Crystal & Symmetry & Theory & Result \\
\hline
TcReNb2 & Fm-3m, #225 & r²SCAN & calculated density 12.09 g/cm3; formation energy with respect to competing phases -2 meV/atom; cohesive energy E_c 7.06 eV per atom; density of states at the Fermi energy 0.28 per eV per atom \\
Cu2SrBaSi2 & P-3m1, #164 & r²SCAN & calculated density 4.74 g/cm3; formation energy with respect to competing phases 56 meV/atom; cohesive energy E_c 3.83 eV per atom; density of states at the Fermi energy 0.79 per eV per atom \\
GaGe3Te & R-3m, #166 & r²SCAN+D4 & calculated density 5.37 g/cm3; formation energy with respect to competing phases 7 meV/atom \\
Pt2RhTa & Pmmn, #59 & GGA-PBE & calculated density 18.04 g/cm3; formation energy with respect to competing phases -18 meV/atom; cohesive energy E_c 6.93 eV per atom; density of states at the Fermi energy 0.36 per eV per atom \\
PdK2S2 & Immm, #71 & r²SCAN+rVV10 & calculated density 3.49 g/cm3; cohesive energy E_c 3.57 eV per atom \\
Hg2SO4 & C2 & r²SCAN+rVV10 & calculated density 7.26 g/cm3; formation energy with respect to competing phases 42 meV/atom; cohesive energy E_c 3.32 eV per atom \\
PbBrCl3 & P21/m, #11 & r²SCAN+rVV10 & calculated density 4.26 g/cm3; formation energy with respect to competing phases 53 meV/atom; cohesive energy E_c 2.58 eV per atom \\
ThPd2B2C & I4/mmm & r²SCAN & calculated density 10.04 g/cm3; formation energy with respect to competing phases 81 meV/atom; cohesive energy E_c 6.24 eV per atom; density of states at the Fermi energy 0.57 per eV per atom \\
Al2TlKTe4 & Cc, #9 & r²SCAN & calculated density 4.72 g/cm3; formation energy with respect to competing phases 10 meV/atom; cohesive energy E_c 3.16 eV per atom \\
LiNbWO6 & R3 & r²SCAN+rVV10 & calculated density 6.09 g/cm3; cohesive energy E_c 6.36 eV per atom \\
Bi2CaTe4 & R-3m, #166 & optB86b-vdW & calculated density 6.70 g/cm3; formation energy with respect to competing phases 23 meV/atom \\
Zn3MgS4 & P-43m, #215 & r²SCAN & calculated density 3.56 g/cm3; formation energy with respect to competing phases 19 meV/atom; cohesive energy E_c 3.38 eV per atom \\